Compound  Symmetry  System  Theory  Result
Hf3NbC2N2  Cm  -  PBE  density of states within about 0.2 eV of the Fermi level 0.306 states/eV per atom
InGaTe2  I4/mcm  +3.6% biaxial strain in the (001) plane  PBE  energy relative to the unstrained cell 8.189 meV/atom; mean in-plane stress, positive in tension 1.205 GPa
H4MgCdO4  -  atomically thin sheet, ε_biax = +4% in plane  HSE06@PBE  calculated band gap 4.24 eV
Mo2Ta2S7Se  P3m1  -  PBE+D3(BJ)  density of states within about 0.4 eV of the Fermi level 0.334 states/eV per atom